Compound, System, Theory, Remark, Result
"adsorbed SiCl₄ on clean Pnma NiSi(010), with b the shortest cell edge", "undissociated, 0.89 molecules/nm²", r2SCAN+rVV10, "the thin slab distorts; the surface is metastable, as it has a lower form; at best metastable, as a reacted form is lower in r2SCAN+rVV10", shortest bond length between adsorbate Si and surface Si 2.40 Å; shortest adsorbate–surface Cl–Si distance 2.36 Å; shortest adsorbate–surface Cl–Ni distance 2.33 Å; largest adsorption-induced change in Si-Cl bond length 0.356 Å
atomic Si adsorbed on Si-terminated tetragonal MoSi2(112) precovered with 7.3 Si per nm², surface cell area 1.24 nm², rev-vdW-DF2, the surface itself rearranges; the layer rearranges into a lower form than its reference; the search may have missed a lower arrangement of the layer, "shortest Si(adsorbate)–Si(surface) bond length 2.43 Å; shortest Si-Mo distance (adsorbate Si, surface Mo) 2.92 Å"
adsorbed SiClI₂ on the Si termination of C49-TiSi₂(021) (indexed with a < c < b), -, rev-vdW-DF2, the surface itself rearranges; an adsorbate has partly split, "shortest Si(adsorbate)–Si(surface) bond length 2.34 Å; shortest Si-Ti distance (adsorbate Si, surface Ti) 2.57 Å; shortest I-Ti distance (adsorbate I, surface Ti) 2.78 Å; shortest I-Si distance (adsorbate I, surface Si) 2.64 Å; Cl–Si bond length in the adsorbate 2.10 Å; longest Si-I bond length in the adsorbate 3.07 Å"